First-principles data

With PET-MAD, by classical dynamics, we obtain for NiPdTe (Pnma) (temperature: 800) an average coefficient of linear thermal expansion between 300 K and 800 K from MD simulations using a universal machine-learning potential of 20.0 ×10⁻⁶ K⁻¹.